Calculated properties

amorphous InGaZnO4 quenched at 3 K/ps, O vacancy (charge +1; the missing O was bonded to 1 Ga and 3 Zn; nearest metals Ga at 1.9 Å, Zn at 2.1 Å, Zn at 2.8 Å, Zn at 3.1 Å and Ga at 3.3 Å) / DFT-HSE06 (remark: not checked against measurements; a learned potential made the glass; it may ionize in a larger cell) / energy relative to the mean of the two neighbouring charge states (positive if this form is never stable): 0.71 eV